Simulation summary

Crystal	Symmetry	System	Method	Largest phase-matched effective d at 1064 nm [pm/V]	Phase-matched d²/n³ at 1064 nm [pm²/V²]	Powder's d at 1064 nm [pm/V]	Largest d for like polarisations at 1064 nm [pm/V]
Sr<sub>2</sub>(BH<sub>4</sub>)I<sub>3</sub>	No. 6	wavelength: 1064	at 1064 nm, LDA carried to HSE06's gap by Miller's rule	0.00	0.00	1.41	2.05